- Ba5OSe4 [I4/mmm]: SevenNet-l3i5 (machine-learned potential) lowest optical phonon frequency at Γ (imaginary shown as negative) -144.4 1/cm
- C40 tungsten disilicide, (0001) plane strained biaxially by -3.6%, remaining dimensions unchanged: PET-OMat-S (machine-learned potential) lowest optical phonon frequency at Γ (imaginary shown as negative) 152.8 1/cm
- Zn5S4Te [R3m]: Stillinger-Weber (force field) lowest optical phonon frequency at Γ (imaginary shown as negative) 45.44 1/cm
- NiCoB [Fmmm]: PET-OMat-S (machine-learned potential) lowest optical phonon frequency at Γ (imaginary shown as negative) 127.7 1/cm
- Pd2Au [Immm]: DFT-PBE lowest optical phonon frequency at Γ (imaginary shown as negative) 97.32 1/cm
- Bi2OSBr2 [P-4m2]: PBE+D3(BJ) lowest optical phonon frequency at Γ (imaginary shown as negative) -82.03 1/cm
- SbB5P6 [Cm]: PET-OMAD-S (machine-learned potential) lowest optical phonon frequency at Γ (imaginary shown as negative) 71.80 1/cm
- Pb3V2O7 [I4/mmm]: MACE-MPA-0 (machine-learned potential) lowest optical phonon frequency at Γ (imaginary shown as negative) -82.56 1/cm
- PdZnAl6 [Pmmm]: PET-MAD-S 1.6 (machine-learned potential) lowest optical phonon frequency at Γ (imaginary shown as negative) 96.19 1/cm
- VFe2Al [Fm-3m]: DFT-PBEsol lowest optical phonon frequency at Γ (imaginary shown as negative) 236.8 1/cm
- zincblende aluminum phosphide, -2% (110) biaxial strain: PET-OMat-S (machine-learned potential) lowest optical phonon frequency at Γ (imaginary shown as negative) 436.7 1/cm
- yttrium niobate [Cmmm]: SevenNet-0 (machine-learned potential) lowest optical phonon frequency at Γ (imaginary shown as negative) -119.0 1/cm